Q: What does r2SCAN+rVV10 give for Ni(001)/Al2O3(01−12) (corundum structure) (remark: this method failed a lab check: a work of adhesion's change between two substrates)?
A: The ideal work of separation (W_sep) is 1.61 J m⁻², the effective work of adhesion min(W_sep, 2γ_metal) is 1.61 J m⁻² and the Young's contact angle is 117 degrees.
As measured, Ni on Al2O3 (α) has a work of adhesion of 0.645 J/m² (solid metal, hydrogen atmosphere, high temperature, contact angle).

Q: What does r2SCAN+rVV10 give for Fm-3m K2O(111) on R-3m CdCl2(0001)?
A: The separation work is 0.256 J m⁻², the minimum atom–atom distance between film and substrate is 3.10 Å and the interface dipole is -2.00 eV.

Q: What does r2SCAN+rVV10 give for a CaZrO3(010)/tetragonal HfO2(001) stack?
A: The separation work is 1.91 J m⁻², the minimum atom–atom distance between film and substrate is 2.05 Å and the interface dipole is -1.91 eV.

Q: What does r2SCAN+rVV10 give for P63/mmc NbSe2(0001) on P42/nmc ZrO2(001) (remark: this method failed a lab check: work of separation)?
A: The separation work is 0.301 J m⁻².

Task: estimate the r2SCAN+rVV10 result for a Ba3SnO(100)/NaCl(100) stack (remark: this method failed a lab check: work of separation).
Answer: separation work 0.500 J m⁻²

Q: What does r2SCAN+rVV10 give for a Sn(110)/MgO(100) stack, fit 2 (remark: this method failed a lab check: work of separation)?
A: The separation work is 0.381 J m⁻².

Q: What does r2SCAN+rVV10 give for a BaO(100)/MgB7(010) stack?
A: The separation work is 1.29 J m⁻², the minimum atom–atom distance between film and substrate is 1.88 Å and the interface dipole is -1.92 eV.

Q: What does r2SCAN+rVV10 give for a RbCl(100)/Na2HgO2(001) stack?
A: The separation work is 0.264 J m⁻², the minimum atom–atom distance between film and substrate is 2.98 Å and the interface dipole is 0.294 eV.

Q: What does r2SCAN+rVV10 give for P42/mnm MgF2(100) on Fd-3m Ge(100)?
A: The separation work is 0.390 J m⁻², the minimum atom–atom distance between film and substrate is 2.12 Å and the interface dipole is 0.448 eV.

Task: estimate the r2SCAN+rVV10 result for Fm-3m CaF2(110) on Pmc21 ScAlN2(010) [wurtzite (10-10)], fit 3.
Answer: separation work 1.30 J m⁻², minimum atom–atom distance between film and substrate 2.07 Å and interface dipole -0.930 eV

Q: What does r2SCAN+rVV10 give for P63/mmc Ti2GaC(10-10) on P42/mnm SnO2(110) (remark: this method failed a lab check: work of separation)?
A: The separation work is 2.13 J m⁻².

Q: What does r2SCAN+rVV10 give for a KF(100)/MgS(100) stack?
A: The separation work is 0.548 J m⁻², the minimum atom–atom distance between film and substrate is 2.50 Å and the interface dipole is -3.43 eV.

Q: What does r2SCAN+rVV10 give for a NaF(100)/GeSe(100) stack?
A: The separation work is 0.256 J m⁻², the minimum atom–atom distance between film and substrate is 3.03 Å and the interface dipole is -0.0889 eV.

Task: estimate the r2SCAN+rVV10 result for a Pt(110)/Ga2AsP(100) [zincblende (110)] stack (remark: this method failed a lab check: work of separation).
Answer: separation work 3.22 J m⁻²

Q: What does r2SCAN+rVV10 give for a Mo3Te4(10-11)/tetragonal ZrO2(001) stack (remark: this method failed a lab check: work of separation)?
A: The separation work is 0.603 J m⁻².

Task: estimate the r2SCAN+rVV10 result for P42/mnm SnO2(101) on P41212 TeO2(101), fit 2.
Answer: separation work 1.08 J m⁻², minimum atom–atom distance between film and substrate 2.01 Å and interface dipole 0.811 eV

Task: estimate the r2SCAN+rVV10 result for Pnma ThS2(100) on Fm-3m SnF3(100).
Answer: separation work 0.885 J m⁻², minimum atom–atom distance between film and substrate 2.24 Å and interface dipole 0.818 eV

Task: estimate the r2SCAN+rVV10 result for Fm-3m MgO(100) on Fm-3m CaO(100).
Answer: separation work 0.487 J m⁻², minimum atom–atom distance between film and substrate 2.24 Å and interface dipole 0.451 eV

Task: estimate the r2SCAN+rVV10 result for a TiO2(100) [P4_2/mnm]/MoSe2(0001) stack, fit 2.
Answer: separation work 0.299 J m⁻², minimum atom–atom distance between film and substrate 3.13 Å and interface dipole 0.351 eV

Task: estimate the r2SCAN+rVV10 result for a Pt(100)/CsPbCl3(100) stack (remark: this method failed a lab check: work of separation).
Answer: separation work 0.889 J m⁻²

Q: What does r2SCAN+rVV10 give for Fm-3m Pd(111) on P-3m1 Ta2C(01-11)?
A: The separation work is 4.35 J m⁻², the minimum atom–atom distance between film and substrate is 2.27 Å and the work function of Pd minus that of Ta2C is 0.756 eV.

Task: estimate the r2SCAN+rVV10 result for P-3m1 MgI2(0001) on R-3m Tl2O(0001).
Answer: separation work 0.226 J m⁻², minimum atom–atom distance between film and substrate 3.90 Å and interface dipole -0.160 eV

Q: What does r2SCAN+rVV10 give for a Li(100)/ZrC(100) stack?
A: The separation work is 1.61 J m⁻², the minimum atom–atom distance between film and substrate is 2.06 Å and the work function of Li minus that of ZrC is -1.08 eV.

Task: estimate the r2SCAN+rVV10 result for Fm-3m LiBr(100) on I4/mmm BaO2(001), fit 2.
Answer: separation work 0.331 J m⁻², minimum atom–atom distance between film and substrate 1.89 Å and interface dipole 0.671 eV

Task: estimate the r2SCAN+rVV10 result for Fm-3m BaF2(110) on I4/m Ba2CaWO6(112).
Answer: separation work 1.21 J m⁻², minimum atom–atom distance between film and substrate 2.28 Å and interface dipole -0.649 eV

Task: estimate the r2SCAN+rVV10 result for Fm-3m SrF2(111) on Pmn21 Cu2ZnSiS4(010).
Answer: separation work 0.308 J m⁻², minimum atom–atom distance between film and substrate 2.12 Å and interface dipole -0.261 eV

Q: What does r2SCAN+rVV10 give for Pbcn FeAl3Si2(001) on Pm-3m SrTiO3(100) (remark: this method failed a lab check: work of separation)?
A: The separation work is 1.95 J m⁻².

Q: What does r2SCAN+rVV10 give for a hexagonal CdSe(0001)A/Bi2Te2S(0001) stack, fit 2?
A: The separation work is 0.347 J m⁻², the minimum atom–atom distance between film and substrate is 3.22 Å and the interface dipole is 0.473 eV.

Task: estimate the r2SCAN+rVV10 result for a BaS(100)/Te(10-10) stack.
Answer: separation work 0.412 J m⁻², minimum atom–atom distance between film and substrate 2.91 Å and interface dipole -1.07 eV

Task: estimate the r2SCAN+rVV10 result for a NiB(111)/AlN(10-10) stack (remark: this method failed a lab check: work of separation).
Answer: separation work 2.37 J m⁻²

Q: What does r2SCAN+rVV10 give for P63/mmc Ti2GaC(0001) on F-43m BeS(100) (remark: this method failed a lab check: work of separation)?
A: The separation work is 2.50 J m⁻².

Task: estimate the r2SCAN+rVV10 result for a MgO(100)/SrHfO3(010) stack.
Answer: separation work 2.01 J m⁻², minimum atom–atom distance between film and substrate 2.11 Å and interface dipole -0.440 eV